When a titanite-type CaGe₂O₅(1 0 1̄) slab in #15 (terminated by a half layer of GeO₂, with O beneath) is calculated with DFT-r2SCAN, the outward relaxation of surface Ge atoms relative to the slab center is -0.42 angstrom. We ran DFT-r2SCAN on a tetragonal BMo₂(1 0 1) slab (Mo-terminated, with B beneath) and found that its outward relaxation of surface Mo atoms relative to the slab center is -0.16 angstrom. We ran DFT-r2SCAN on a double perovskite MgO₆Pb₂Te(1 0 0) slab in #225 (terminated by a half layer of Pb₂O₂, with MgTeO₄ beneath) and found that its outward relaxation of surface O atoms relative to the slab center is 0.05 angstrom and its outward relaxation of surface Pb atoms relative to the slab center is -0.32 angstrom. When an orthorhombic GaZr₅(0 1 0) slab in #65 (terminated by 2 Zr, with ZrGa beneath) is calculated with DFT-r2SCAN, the outward relaxation of surface Zr atoms relative to the slab center is -0.10 angstrom. When the (010) surface of CoAs2 in Pnnm (ending in As over Co) is calculated with DFT-r2SCAN, the outward relaxation of surface As atoms relative to the slab center is 0.05 angstrom. When the (101) surface of CaRu2Ge2 in I4/mmm (ending in Ge over Ru) is calculated with DFT-r2SCAN, the outward relaxation of surface Ge atoms relative to the slab center is 0.03 angstrom. We ran DFT-r2SCAN on a MgZn2-type TiZn₂(101̄0) slab (Ti₂Zn-terminated, with 2 Zn beneath) and found that its outward relaxation of surface Ti atoms relative to the slab center is -0.22 angstrom and its outward relaxation of surface Zn atoms relative to the slab center is 0.11 angstrom. When an orthorhombic Li₂O₆SnTe(0 1 0) slab in #34 (O-terminated, with 2 O beneath) is calculated with DFT-r2SCAN, the outward relaxation of surface O atoms relative to the slab center is -0.53 angstrom. We ran DFT-r2SCAN on a trigonal CaMgPt₂Si₂(101̄1) slab in #164 (terminated by a half layer of Mg, with Pt beneath) and found that its outward relaxation of surface Mg atoms relative to the slab center is -0.03 angstrom. We ran DFT-r2SCAN on the (100) surface of alpha-PdBi2 in C2/m (ending in Bi over Bi and Pd) and found that its outward relaxation of surface Bi atoms relative to the slab center is -0.13 angstrom. When the (010) surface of Li4Si2H in Cmmm (ending in half a plane of Li2H over Li) is calculated with DFT-r2SCAN, the outward relaxation of surface H atoms relative to the slab center is 0.09 angstrom. When a triclinic AgB₂O₁₆S₄(1 1 0) slab in #2 (O-terminated, with a half layer of O, S (out of SO), O (out of SO), a half layer of O, O, B, S, O and O beneath) is calculated with DFT-r2SCAN, the outward relaxation of surface O atoms relative to the slab center is -0.37 angstrom. When an orthorhombic MgS₃Zn₂(1 1 0) slab in #36 (MgZnS₂-terminated, with Zn₂S₂ beneath) is calculated with DFT-r2SCAN, the outward relaxation of surface S atoms relative to the slab center is 0.12 angstrom, the outward relaxation of surface Mg atoms relative to the slab center is -0.35 angstrom and the outward relaxation of surface Zn atoms relative to the slab center is -0.44 angstrom. We ran r2SCAN+rVV10 on a monoclinic S₃Ta(2 0 1̄) slab in #12 (S-terminated, with S and Ta beneath) and found that its outward relaxation of surface S atoms relative to the slab center is 0.04 angstrom. We ran r2SCAN+rVV10 on a tetragonal P₂S₈Zr(0 0 1) slab in #118 (terminated by a half layer of S, with P beneath) and found that its outward relaxation of surface S atoms relative to the slab center is 0.04 angstrom. We ran r2SCAN+rVV10 on a monoclinic AlAs₂Cs₃(0 0 1) slab in #14 (Cs-terminated, with Cs and As beneath) and found that its outward relaxation of surface Cs atoms relative to the slab center is -0.02 angstrom.